At the an optimally tuned hybrid (PBE-based) level, tetragonal CdZnTe2 (#122) shows a tuned share of exact exchange at short range of 34.2 % and a spread of the Wannier function that it's tuned on of 3.61 Å².

At the r2SCAN+rVV10 level, monoclinic YCu2Te3 (#12) shows a bulk modulus of 48 GPa.

According to DFT (r2SCAN), the (111) surface of L12 PtCu3 has an adsorption energy of C by r2SCAN of 3.245 eV, an adsorption energy of CH3 by r2SCAN of 0.52 eV and an adsorption energy of C less that of CH3 by r2SCAN of 2.73 eV.

According to HSEsol, Lu12Y11AgO24(O2)12 (Cm) (remark: the magnetic order is undecided) has a net magnetic moment of 0.03 μB per atom.

At the r2SCAN+rVV10 level, cubic ErGaF6 (#225) shows a formation energy of -3.70 eV per atom.

At the DFT (r2SCAN) level, monoclinic Sc2Ru3Si4 (#15) shows a density of 6.34 g/cm³, an energy above competing phases of -96 meV/atom, a cohesive energy of 6.00 eV/atom and a states at Fermi level of 0.43 per eV per atom.

According to DFT (r2SCAN), Ge8Te7S (P-1) has an electronic permittivity by r2SCAN of 15.44.

At the DFT (r2SCAN) level, triclinic Mn3Fe9Co (#1) shows a mean energy of a set of vacancies of 1.57 eV.